Simulation summary

splitting of adsorbed CH3CH2CH2 into adsorbed CH3CH2CH and one hydrogen adatom on the silicon-terminated (10-11) plane of hexagonal MoSi2 by optB88-vdW//rev-vdW-DF2 (remark: the same calculation in rev-vdW-DF2 missed its lab check) => activation barrier from the adsorbed reactant 0.83 eV
InGaZnO4 in a low-density amorphous state at 5.24 g/cm³, Ga atom (bonded to 4 O; 3.96 Å from the defect) at interstitial H (charge -1; as a hydroxyl; nearest metals Zn at 2.4 Å, Zn at 2.4 Å, Ga at 2.6 Å, In at 2.9 Å and In at 3.5 Å) by r²SCAN (remark: not checked against measurements; a learned potential made the glass; it may ionize in a larger cell; metals trap two of the electrons, and in HSE06 such forms are almost never as stable as charge +1; without the cell's charged background, about 0.2 eV higher per unit of positive charge; with the core hole its sign may differ) => initial-state Ga 1s binding-energy shift (relative to its element's mean in the defect-free film) 0.11 eV, initial-state Ga 1s binding-energy shift (relative to the same atom without the defect) 0.00 eV
SrNiGe [Pnma], structure optimized with r2SCAN, axes chosen so that c > a > b by HSE => mean Fermi velocity 3.63 ×10⁵ m/s
monoclinic HfO2 [P21/c], interstitial Cu, charge +1, atom: Hf with 7 O at 2.09 to 2.22 Å and 1 Cu at 2.67 Å, 2.7 Å from the defect by HSE06 ΔSCF on r2SCAN geometries (remark: such values missed their lab check, which had only other elements; the frozen core may make Hf's shifts 10 to 20% too large) => core-level Hf 4f binding-energy shift (relative to the perfect crystal) 0.25 eV
gas-phase reaction SnMe3(NC4H8) → SnMe3 + NC4H8, NC4H8: pyrrolidino by CCSD(T)//PBE0-D3(BJ) (remark: not checked against measurements) => bond dissociation enthalpy at 298 K 270.6 kJ/mol
tetragonal polymorph (P42/nmc) of ZrO2 alloyed with silicon on 12.5% of the metal sites with the solute atoms clustered next to one another, variable-cell relaxation to zero stress, Zr28Si4O64 supercell by LDA (remark: the same calculation in r2SCAN+rVV10 missed its lab check; the monoclinic phase is strongly distorted; the tetragonal cell is distorted, and is tetragonal only on average) => energy relative to the monoclinic phase -49.3 meV per formula unit
amorphous In-Ga-Zn oxide (In:Ga:Zn = 1:1:4), Zn atom (bonded to 4 O at 1.90 to 2.06 Å) (the higher in coupling of 2 such), defect-free, quenched sample 2 by r²SCAN (remark: such values missed their lab check; a learned potential made the glass) => quadrupole coupling C_Q of ⁶⁷Zn 19.2 MHz, field-gradient asymmetry η 0.73
CHCCHO/Cu(111) adsorption system by rev-vdW-DF2 (remark: this method missed its lab check) => adsorption energy (negative if bound) -1.77 eV, formation energy (against CH4(g), H2O(g) and H2(g)) 5.15 eV